Calculated properties

GAM gives NbTaAs<sub>4</sub> in Cm, monoclinic (+1.5% uniaxial deformation along [001]) a computed band gap of 0.0 eV.
HSE12 gives AgAl7 in Cmmm a computed band gap of 0.0 eV.
optB88-vdW gives Sn6S5Se in C2/m a computed band gap of 0.0 eV.
PBEsol+D3(BJ) gives AlGa<sub>5</sub>P<sub>2</sub>As<sub>4</sub> in R3, rhombohedral a computed band gap of 0.9 eV.
HSE06+D3(BJ) predicts that Al<sub>4</sub>In<sub>2</sub>Se<sub>3</sub>S<sub>3</sub> in Cm, monoclinic has a computed band gap of 2.1 eV.
r²SCAN predicts that SnKFI<sub>2</sub> in P2<sub>1</sub>/m, monoclinic ((001) in-plane biaxial strain of -1.5%) has a computed band gap of 3.0 eV.
HSE12s gives MoGeO2 in C2/m a computed band gap of 0.0 eV.
r²SCAN gives 21R-carborundum a computed band gap of 2.2 eV. Experiment gives SiC (R3m) a band gap of 2.86 eV (21R, 4.2 K, indirect, exciton gap (exciton binding energy not added)).